First-principles data

We ran r2SCAN shifted to the HSE06 gap on Cs2RbIF6 [P-1] and found that its direct optical absorption onset E_onset at 1 μm⁻¹ is 5.07 eV, its calculated absorption onset relative to the band gap is 0.18 eV, its direct optical absorption onset E_onset at 10 μm⁻¹ is 6.88 eV, its α_dir(589 nm) is 0.00 per μm and its ideal solar cell efficiency for a 0.5 μm thick absorber with direct absorption only is 0.0 %.
When trigonal KO3RbTe [#147] is calculated with r2SCAN shifted to the HSE06 gap, the direct optical absorption onset E_onset at 1 μm⁻¹ is 4.93 eV, the calculated absorption onset relative to the band gap is 0.18 eV, the direct optical absorption onset E_onset at 10 μm⁻¹ is 5.04 eV, the α_dir(589 nm) is 0.00 per μm and the ideal solar cell efficiency for a 0.5 μm thick absorber with direct absorption only is 0.0 %.
We ran r2SCAN shifted to the HSE06 gap on monoclinic Li2P2S6 [#12] and found that its direct optical absorption onset E_onset at 1 μm⁻¹ is 3.29 eV, its calculated absorption onset relative to the band gap is 0.42 eV, its direct optical absorption onset E_onset at 10 μm⁻¹ is 3.45 eV, its α_dir(589 nm) is 0.00 per μm and its ideal solar cell efficiency for a 0.5 μm thick absorber with direct absorption only is 2.0 %.
We ran r2SCAN+rVV10 shifted to the HSE06 gap on hexagonal O19Ta6Te2 [#176] and found that its direct optical absorption onset E_onset at 1 μm⁻¹ is 4.52 eV, its calculated absorption onset relative to the band gap is 0.15 eV, its direct optical absorption onset E_onset at 10 μm⁻¹ is 4.93 eV, its α_dir(589 nm) is 0.00 per μm and its ideal solar cell efficiency for a 0.5 μm thick absorber with direct absorption only is 0.0 %.
When BaZnV2O7 [P21/c] is calculated with r2SCAN shifted to the HSE06 gap, the direct optical absorption onset E_onset at 1 μm⁻¹ is 4.85 eV, the calculated absorption onset relative to the band gap is 0.10 eV, the direct optical absorption onset E_onset at 10 μm⁻¹ is 4.98 eV, the α_dir(589 nm) is 0.00 per μm and the ideal solar cell efficiency for a 0.5 μm thick absorber with direct absorption only is 0.0 %.
When SrAl2Se4 [Cccm] is calculated with r2SCAN+rVV10 shifted to the HSE06 gap, the direct optical absorption onset E_onset at 1 μm⁻¹ is 4.25 eV, the calculated absorption onset relative to the band gap is 0.15 eV, the direct optical absorption onset E_onset at 10 μm⁻¹ is 4.80 eV, the α_dir(589 nm) is 0.00 per μm and the ideal solar cell efficiency for a 0.5 μm thick absorber with direct absorption only is 0.0 %.
We ran r2SCAN shifted to the HSE06 gap on monoclinic Ca2O8Sn3 [#12] and found that its direct optical absorption onset E_onset at 1 μm⁻¹ is 4.71 eV, its calculated absorption onset relative to the band gap is 0.39 eV, its direct optical absorption onset E_onset at 10 μm⁻¹ is 5.47 eV, its α_dir(589 nm) is 0.00 per μm and its ideal solar cell efficiency for a 0.5 μm thick absorber with direct absorption only is 0.0 %.
We ran r2SCAN+rVV10 shifted to the HSE06 gap on rhombohedral Be2Cl8CsY [#148] and found that its direct optical absorption onset E_onset at 1 μm⁻¹ is 5.45 eV, its calculated absorption onset relative to the band gap is 0.07 eV, its direct optical absorption onset E_onset at 10 μm⁻¹ is 6.07 eV, its α_dir(589 nm) is 0.00 per μm and its ideal solar cell efficiency for a 0.5 μm thick absorber with direct absorption only is 0.0 %.